| formula | case | theory | remark | log10 of the rate constant of the reaction from the adsorbed state in s⁻¹ (250 °C) |
|---|---|---|---|---|
| a-SiO₂ (4.1 OH/nm²) | reaction benzotriazole → C6H4N3* + H* (by N-H scission, opening one of the surface's Si-O bonds), 10 Pa gas pressure, 1.45 nm² cell | transition-state theory on optB88-vdW//r²SCAN+rVV10 | r2SCAN+rVV10 missed its lab check on sticking probabilities; one patch of a glass that a learned potential made; the slab has a lower form; with estimated vibrations | -5.0 |